DFT results

| compound | space group | case | method | result |
|---|---|---|---|---|
| tetragonal MnCoAs | P4/nmm | - | MACE-MPA-0 (machine-learned potential) | B$_{0}$ 118 GPa |
| tetragonal CsKMnF$_{4}$ | I4mm | on the lattice of RbKMnF4 | HSE06 | total magnetic moment per atom 0.71 μB/atom |